DFT results

1. Ag in Fm-3m, A step (close-packed, with a square microfacet) on the (111) surface, unreconstructed, one layer high, from the vicinal (557) surface with terraces 14.1 Å wide: r²SCAN+rVV10 on rescaled PBEsol geometries (remark: this method missed its lab check; not converged with the slab's thickness or the k-mesh) step energy per repeat unit along the edge 262 meV, step energy per unit length 90.7 meV/Å
2. Rh in Fm-3m, step running along the [011] direction on the (100) facet, no reconstruction, monolayer-high, from the (3 -1 1) vicinal surface with 4.0 Å wide terraces: RPBE on rescaled PBEsol geometries (remark: the same calculation in r2SCAN+rVV10 missed its lab check) step energy per repeat unit along the edge 180 meV, step energy per unit length 66.3 meV/Å
3. Cu in Fm-3m, step running along the [1-10] direction on the (110) facet, no reconstruction, monolayer-high, from the (9 9 -1) vicinal surface with 16.1 Å wide terraces: r²SCAN+rVV10 on rescaled PBEsol geometries (remark: this method missed its lab check; not converged with the slab's thickness or the k-mesh) step energy per repeat unit along the edge 16 meV, step energy per unit length 6.4 meV/Å
4. NiAl in Pm-3m, step running parallel to [010] on Al-terminated (100) terraces, unreconstructed single-layer step, vicinal (201) surface, terrace width 5.7 Å, second most stable edge termination in PBEsol at mid-range chemical potentials, lowest-coordinated atom Al (CN 6), 0.5 excess Al atoms per period relative to bulk and terraces: r²SCAN+rVV10 on rescaled PBEsol geometries (remark: this method missed its lab check) step formation energy per period at chemical potentials midway between the elemental limits 726 meV, E<sub>step</sub> per unit length (μ midway between the pure-element limits) 254.0 meV/Å, step energy per repeat unit under Ni-rich conditions (Δμ_Ni = 0 relative to elemental Ni) 1070 meV, step energy per repeat unit under Al-rich conditions (Δμ_Al = 0 relative to elemental Al) 381 meV
5. TiN in Fm-3m, B step (close-packed, with a triangular microfacet) on the N-ended (111) surface, unreconstructed, one layer high, from the vicinal (331) surface with terraces 6.0 Å wide, second lowest-energy edge termination in PBEsol at midway chemical potentials, whose least coordinated atom is N with 2 neighbours, with 0.33 more N atoms per period than the crystal and its terraces would have: DFT (PBEsol) (remark: the same calculation in r2SCAN+rVV10 missed its lab check; may include a rearrangement that the flat terrace's cell can't make; the unreconstructed terrace may be unstable against steps) step formation energy per period at chemical potentials midway between the elemental limits 2252 meV, E<sub>step</sub> per unit length (μ midway between the pure-element limits) 756.3 meV/Å, step energy per repeat unit under Ti-rich conditions (Δμ_Ti = 0 relative to elemental Ti) 2900 meV, step energy per repeat unit under N-rich conditions (Δμ_N = 0 relative to elemental N) 1604 meV
6. Ir in Fm-3m, {100}-microfaceted close-packed step (A step) on the (111) surface, no reconstruction, monolayer-high, from the (112) vicinal surface with 6.3 Å wide terraces: LDA on rescaled PBEsol geometries (remark: the same calculation in r2SCAN+rVV10 missed its lab check) step energy per repeat unit along the edge 760 meV, step energy per unit length 280.9 meV/Å
7. WSi<sub>2</sub>, step running along the [001] direction on the (110) facet, C11b structure, unreconstructed, one layer high, from the vicinal (310) surface with terraces 4.5 Å wide: r²SCAN+rVV10 on rescaled PBEsol geometries (remark: this method missed its lab check) step energy per repeat unit along the edge 1360 meV, step energy per unit length 174.3 meV/Å
8. Ru in P6<sub>3</sub>/mmc, step along the [-12-10] direction, of the type produced by an offcut toward (0001), on the (10-11)-oriented surface, single-height step modelled by the stepped (10-12) surface without reconstruction, terraces 6.0 Å across ending in two closely spaced planes, edge termination most favoured by PBEsol, whose most undercoordinated atom is 7-coordinate Ru: RPBE on rescaled PBEsol geometries (remark: the same calculation in r2SCAN+rVV10 missed its lab check; depends on the convention for the terraces' area, here their perpendicular projection) step energy per repeat unit along the edge 323 meV, step energy per unit length 118.6 meV/Å
9. Mo in Im-3m, step running along the [-111] direction on the (211) facet, no reconstruction, monolayer-high, from the (523) vicinal surface with 11.1 Å wide terraces: RPBE on rescaled PBEsol geometries (remark: the same calculation in r2SCAN+rVV10 missed its lab check) step energy per repeat unit along the edge 174 meV, step energy per unit length 63.1 meV/Å
10. Ta in Im-3m, step running along the [1-11] direction on the (110) facet, no reconstruction, monolayer-high, from the (3 2 -1) vicinal surface with 6.7 Å wide terraces: RPBE on rescaled PBEsol geometries (remark: the same calculation in r2SCAN+rVV10 missed its lab check) step energy per repeat unit along the edge 472 meV, step energy per unit length 163.1 meV/Å
11. CoSi<sub>2</sub>, close-packed step with a triangular microfacet (type B) between (111) terraces, CaF2 type, unreconstructed, intact Si-Co-Si terrace layer, step height 1 layer, vicinal plane (110), terrace width 4.3 Å, 3rd lowest-energy edge (PBEsol, midpoint μ), min. CN = 4 at Co, ΔN_Si = −1 per period vs. bulk + terraces: RPBE on rescaled PBEsol geometries (remark: the same calculation in r2SCAN+rVV10 missed its lab check) step formation energy per period at chemical potentials midway between the elemental limits 1307 meV, E<sub>step</sub> per unit length (μ midway between the pure-element limits) 343.2 meV/Å, step energy per repeat unit under Co-rich conditions (Δμ_Co = 0 relative to elemental Co) 989 meV, step energy per repeat unit under Si-rich conditions (Δμ_Si = 0 relative to elemental Si) 1625 meV
12. RuAl in Pm-3m, step running along the [1-11] direction on the (110) facet, no reconstruction, monolayer-high, from the (6 5 -1) vicinal surface with 13.4 Å wide terraces: RPBE on rescaled PBEsol geometries (remark: the same calculation in r2SCAN+rVV10 missed its lab check) step energy per repeat unit along the edge 724 meV, step energy per unit length 138.5 meV/Å
13. W in Im-3m, step running along the [001] direction on the (110) facet, no reconstruction, monolayer-high, from the (750) vicinal surface with 13.4 Å wide terraces: r²SCAN+rVV10 on rescaled PBEsol geometries (remark: this method missed its lab check) step energy per repeat unit along the edge 1009 meV, step energy per unit length 318.4 meV/Å
14. Al in Fm-3m, {100}-microfaceted close-packed step (A step) on the (111) surface, no reconstruction, monolayer-high, from the (112) vicinal surface with 6.6 Å wide terraces: DFT (PBEsol) (remark: the same calculation in r2SCAN+rVV10 missed its lab check; not converged with the slab's thickness or the k-mesh) step energy per repeat unit along the edge 263 meV, step energy per unit length 92.5 meV/Å
15. NiSi<sub>2</sub>, {100}-microfaceted close-packed step (A step) on the (111) surface, fluorite structure, unreconstructed, full Si-Ni-Si trilayer termination, single-layer step on vicinal (335), terrace width 12.1 Å, second most stable edge in PBEsol at midpoint chemical potentials, lowest-coordinated edge atom 5-fold Si, 1 excess Si per period relative to bulk and terraces: RPBE on rescaled PBEsol geometries (remark: the same calculation in r2SCAN+rVV10 missed its lab check) step formation energy per period at chemical potentials midway between the elemental limits 894 meV, E<sub>step</sub> per unit length (μ midway between the pure-element limits) 230.9 meV/Å, step energy per repeat unit under Ni-rich conditions (Δμ_Ni = 0 relative to elemental Ni) 1128 meV, step energy per repeat unit under Si-rich conditions (Δμ_Si = 0 relative to elemental Si) 660 meV